DFT results

methylated amorphous SiO2 (a model of SiOCH), with 2.8 Si-CH3 and 1.4 OH per nm², reaction O-H* + SiMe3Cl → O-SiMe3* + HCl (SiMe3Cl = chlorotrimethylsilane), 1.45 nm² cell, gas at 10 Pa; transition-state theory on ωB97M-V//r²SCAN+rVV10 (remark: r2SCAN+rVV10 missed its lab check on sticking probabilities; one patch of a glass that a learned potential made; the slab may have a lower form); Arrhenius activation energy of the surface reaction starting from the adsorbed state at 250 °C: 1.37 eV; log10 k_fwd (k_fwd in s⁻¹, adsorbed reactant) at 250 °C: -1.6; log10(k_−1/s⁻¹) for the reverse step at 250 °C: -2.7; log10 of the reactive sticking coefficient at 250 °C: -12.7
a-InGaZnO₄ (cooling rate 3 K/ps), O atom (bonded to 1 In, 1 Ga and 1 Zn; 3.31 Å from the defect) at an O vacancy holding one H (charge -1; as H on metal; the missing O was bonded to 2 In, 1 Ga and 1 Zn; nearest metals In at 1.3 Å, In at 2.1 Å, Ga at 2.3 Å, Zn at 2.7 Å and Ga at 3.4 Å); LAK on r²SCAN geometries (remark: such values missed their lab check; a learned potential made the glass; metals trap two of the electrons, and in HSE06 such forms are almost never as stable as charge +1); nuclear quadrupole coupling constant C_Q of ¹⁷O: 4.02 MHz